| Crystal | Case | Functional | Remark | Gibbs energy barrier at 25 °C (largest rise from the reactants or any minimum reached first) [kJ/mol] | Log10 of the Eyring rate per bond in s⁻¹ (25 °C, 1 mol/L of etchant) |
|---|---|---|---|---|---|
| reaction in water in which ClO⁻ oxidizes the Si-H bond of SiH₂(GeH₃)-H (a molecular model of SiGe) | multistep oxidation in 1 M etchant with 3 extra explicit solvent waters | PBE0-D3(BJ)/SMD//B3LYP-D4 | this method missed its lab check; only the oxidant's O transfer was searched, and its Cl transfer may be much faster | 70.4 | 0.5 |
| reaction of aqueous HF₂⁻ with Si(SiH₃)₃-Br (a cluster model of Si after halogen etching) that breaks the Si-Br bond | no further explicit waters, etchant at 1 mol/L, associative path | DLPNO-CCSD(T)/CBS//B3LYP-D4 plus ωB97M-V/SMD solvation | this method missed its lab check; rough, as its top isn't a saddle; with so few waters the barrier may be far off | 27.2 | 8.0 |